Calculated properties

Pt6Se (R-3m) by DFT-LDA → D(E) averaged from about 0.2 eV below to about 0.2 eV above EF 0.660 states/eV per atom
NiCoSn8 (C222) by PET-OMat-S (machine-learned potential) → shear modulus (VRH average) 29.05 GPa, Hill-averaged Young's modulus 73.73 GPa, Poisson's ratio (Voigt–Reuss–Hill average) 0.269, longitudinal acoustic velocity (polycrystalline average) 3.462 km/s, transverse sound velocity vt of the polycrystalline aggregate 1.947 km/s, θD from the mean sound velocity 226.4 K